First-principles data

Formula, Space group, Case, Method, Remark, Result
Ga in place of one Nb atom 4.6 Å below the Nb(110) surface, -, -, r2SCAN+rVV10 on rescaled rev-vdW-DF2 geometries, the same calculation in rev-vdW-DF2 missed its lab check on pure metals, "E_subst for Ga replacing Nb, with μ(Ga) = E(GaH3, gas) − (3/2)E(H2, gas) and μ(Nb) = E(solid Nb) per atom -2.45 eV"
aqueous [Cr(NH3)3(H2O)3]³⁺ ion, -, "octahedral, quartet", B3LYP-D4/C-PCM with no outer waters, -, Cr–NH3 bond length 2.051 Å; d(Cr–OH2) 2.042 Å
SiO2 on Si(001) (model 3), -, "added P atom (bonded to 3 Si at 2.24 to 2.30 Å; 0.8 Å into the Si from the interface) at a Si dangling bond (backed by three Si, a centre of the Pb family) with P in place of the Si (charge 0; 0.8 Å into the Si from the interface) in a stack", r2SCAN ΔSCF on HSE06 geometries, atoms' shifts narrowly missed their lab check; one small model of the interface, "binding energy of the phosphorus 2p3/2 core level with respect to the top of the silicon valence band, calibrated on one measured line 128.52 eV"
gas-phase dissociative electron attachment e⁻ + TaCl3(NEtMe) → TaCl2(NEtMe)⁻ + Cl, -, -, ωB97M-V//ωB97X-D3(BJ), not checked against measurements; a ground state's spin is unsure, thermochemical threshold at 0 K 3.80 eV
alpha-quartz SiO2, -, Ir substitutional on Si (IrSi), r2SCAN with HSE06 band edges, a further charge may be stable, minimum stable charge state -4 e
"substitutional Ge_(1−x)Bi_x (Fd-3m, x = 3.12%, [Bi] = 1.4×10²¹ cm⁻³)", -, "periodic array of neutral dopants, at the undoped r2SCAN lattice, no spin-orbit coupling, conduction band edge taken at L", TASK on r2SCAN geometries, not checked against measurements, "conduction valley offset ΔEΓ from the band edge (undoped host) -0.077 eV; change in Γ-valley energy upon doping, measured from the conduction band edge 0.020 eV; EΔ − E_CBM (undoped, valley at k = 0.81 kX) 0.439 eV; shift in CB valley position relative to EC after doping, at 0.81 of the distance from the zone center to X -0.053 eV"
"amorphous mixed oxide of indium, gallium and zinc in the atomic proportions 2:1:1", -, "In atom (bonded to 6 O; 3.98 Å from the defect) at interstitial H (charge +1; as a hydroxyl; nearest metals Zn at 2.3 Å, Ga at 2.4 Å, Zn at 2.9 Å, Zn at 3.0 Å and In at 3.0 Å)", r2SCAN meta-GGA, "not checked against measurements; a learned potential made the glass; the structure isn't a minimum in HSE06; without the cell's charged background, about 0.2 eV higher per unit of positive charge; with the core hole its sign may differ", "initial-state indium 1s core-electron binding energy minus its mean value in the film without defects 0.07 eV; initial-state contribution to the In 1s binding energy shift, referenced to the same atom with no defect present -0.05 eV"
freestanding nanosheet of polar Pmn2_1-phase HfO2 with (101) faces and 2 cation layers, -, "indexed on a 3.4 × 5.1 × 3.8 Å cell, bare, faces named by its polarization as cut", PBEsol on r2SCAN+rVV10 geometries, "not checked against measurements; the film left that phase as it relaxed, and what it became depends on the search", "surface excess energy per unit area relative to the parent crystal, averaged over both sides 1.305 J m⁻²; energy measured from that of the bulk P21/c monoclinic structure 1179.4 meV per cation; E_vac at the face with positive polarisation charge referenced to E_vac at the face with negative polarisation charge 0.00 eV"
the reaction Ta(CH3CH(CH2)CH3)F4* → Ta(CH3C(CH2)CH3)F4* + H* on Al-terminated Al3Ta(110), -, -, RPBE//rev-vdW-DF2, this method puts whole depositions too far uphill, "reaction energy relative to isolated adsorbed species, without coadsorbate interactions 0.50 eV"
"monolayer MoS2, after adsorbing 8.6 O per nm²", -, 1.40 nm² cell, r2SCAN+rVV10, "a rebuilt layer, which a real surface needn't reach", "vacuum level shift relative to the unmodified surface, referenced to the electrostatic potential deep in the slab 1.20 eV"
the gas-phase dissociation Ni(CNMe)⁺ → Ni + CNMe⁺, -, CNMe: methyl isocyanide, ωB97M-V//ωB97X-D3(BJ), "not checked against measurements; unsure, as CCSD(T) disagrees; the double hybrid and the other functionals disagree", ΔE_diss(0 K) 6.96 eV
"amorphous MoO3 slab with a surface OH density of 4.1 per nm², modeling the native oxide on molybdenum", -, "reaction [C4H9O3P]H* + MoO2Cl2 → [C4H9O3P]MoO2Cl* + HCl at a full inhibitor layer of butylphosphonic acid (bound by BuPO3H2 + OH* → PC4H10O3* + H2O; 3.4 per nm²), 1.46 nm² cell, gas at 10 Pa", transition-state theory on optB88-vdW//r2SCAN+rVV10, "not checked against measurements; from a constrained structure, not a true saddle; one patch of a glass that a learned potential made; with estimated vibrations", "activation energy for reaction out of the adsorbed state from the Arrhenius equation at 400 °C 0.51 eV; log10(k/s⁻¹) from the adsorbed state at 400 °C 9.4; base-10 logarithm of the reactive sticking coefficient, 400 °C -3.5"
alpha-MoSi2, -, P substitutional on Si (PSi), DFT (PBEsol), not checked against measurements, "change in defect formation energy at -1.5% volumetric strain under hydrostatic deformation -16 meV; change in defect formation energy at +1.5% volumetric strain under hydrostatic deformation 15 meV; formation energy relative to the unstrained crystal at -2% biaxial strain in the (001) plane 40 meV; formation energy relative to the unstrained crystal at +2% biaxial strain in the (001) plane -46 meV; ΔE^f (σ ∥ [100], ε = -1%) 4 meV; ΔE^f (σ ∥ [100], ε = +1%) -11 meV"
"Mo(110)-(2×1)-O (θ = 1/2, 3-fold hollow sites)", -, "C atom (in C6H8Ru; bonded to 2 H and 2 C; one of 2 alike) of reacted (benzene)(1,3-cyclohexadiene)ruthenium (split into C6H8Ru (on Mo and O) and C6H6 (with no bond to the surface)), coverage 0.89 per nm²", r2SCAN+rVV10, other products may be lower, minimum bond distance r_min(C–H) 1.09 Å; max. C-H bond distance 1.10 Å; minimum bond distance r_min(C–C) 1.51 Å; largest bond length d(C–C) 1.54 Å; vertical offset Δz from the highest non-H atom of the pre-adsorption surface 3.6 Å
gaseous InF2Br, -, name: bromodifluoroindium, ωB97M-V//ωB97X-D3(BJ), -, cation relaxation energy (E_relaxed − E_neutral geometry) -0.66 eV; anion relaxation energy (E_relaxed − E_neutral geometry) -1.15 eV
"ZrO2 in the tetragonal P42/nmc structure with Y replacing 12.5% of the cations, charge-balanced by vacancies on 3.12% of the O sites", -, "clamped to the polar phase's (111) plane at +2% biaxial strain, in its own lowest orientation, one quasi-random Zr28Y4O62 cell", DFT-LDA, "not checked against measurements; the tetragonal cell is distorted, and is tetragonal only on average", ⟨ε∞⟩ 5.35
gaseous ethylenediamine, -, "N atom (bonded to 2 H and C; N-C 1.47 Å), isolated molecule", r2SCAN+rVV10, -, d(N–H) 1.01 Å
4H-SiC(000-1) with bilayer-height steps and H termination away from the reaction site, -, "reaction B(CH3)3(g) → B(CH3)2* + CH3* (dissociative adsorption; B(CH3)2 goes to the C atom and CH3 to the Si atom) at an atom of a step's edge and a top atom bonded to it (bare Si and bare C), 2.62 nm² cell", r2SCAN+rVV10, not checked against measurements, reactant adsorption energy (negative if bound) -0.95 eV; reaction energy from separated reactants to product -2.86 eV
gas-phase dissociation SnH2Me → SnH2 + CH3, -, -, B2GP-PLYP-D3(BJ)//ωB97X-D3(BJ), not checked against measurements, bond dissociation energy D_0 1.67 eV
As substituting for Si at the coincidence interface of C54 TiSi2(001) with Ta-terminated WC-type TaN(0001), -, "one solute atom per 1.38 nm², matched at 7:19 surface cells, rotated by 4.2°, TaN strained by -1.2% and -1.8%, with a the shortest axis and c the longest", r2SCAN meta-GGA, "not checked against measurements; an idealized interface, with no sites tried inside the TaN; the host has moments that may be an artifact", "E_seg at the most stable segregation site, relative to a substitutional site in bulk TiSi2 (negative if bound) -0.40 eV"
"calcium- and titanium-codoped wurtzite AlN, with 16.7% and 16.7% of cation sites occupied, respectively", -, "(0001) film at -2% biaxial strain, one quasi-random Al32Ca8Ti8N48 cell", HSE06 on r2SCAN+rVV10 geometries, this method missed its lab check, calculated energy gap (counting any defect levels) 2.46 eV
a-C:H with a hydrogen content of 36 at.% (simulation cell C96H54), -, "reaction C=C + HF → C(F)-CH of one molecule with one C=C bond, at one 1.35 Å bond picked as typical, with the attacked C bonded to 3 C, and the double bond's other C to 1 H and 2 C at angles of 120° and 124° to the bond", rev-vdW-DF2 on r2SCAN+rVV10 geometries, "barely checked against measurements; the glass is a bond-switching model; probably about 0.2 eV too low, to judge by coupled cluster on molecules", energy of the transition state with respect to the separated reactants (free molecule and glass) 1.72 eV; activation energy relative to the molecule's lowest-energy state next to the bond 2.06 eV
water-solvated [Hf(NO2)(OH)3(H2O)2] complex, -, "distorted octahedral, singlet, ligand bound by 1 O; ligand, in any protonation state: nitrite", ωB97M-V/SMD//B3LYP-D4 with no outer waters, -, Wiberg bond index between Hf and the ligand O atom 0.38; WBI_min(Hf–OH) 0.86; maximum hafnium–hydroxide bond order (Wiberg) 0.88; WBI_min(Hf–OH2) 0.30; maximum Hf–OH₂ Wiberg bond index 0.34
C, Fd-3m, "interstitial C, charge +1, spin 1/2, about D2 symmetry, nucleus: C with 4 C at 1.41 to 1.58 Å, 1.41 Å from the atom with the most spin, mean of 4 alike", HSE06 hybrid DFT, -, ¹³C hyperfine A-tensor eigenvalue closest to zero 13.5 MHz; ¹³C hyperfine tensor eigenvalue with the second-largest absolute value 16.1 MHz; A(¹³C) principal value (largest in magnitude) 25.6 MHz; core-polarization correction to the ¹³C Fermi-contact hyperfine coupling -0.20 MHz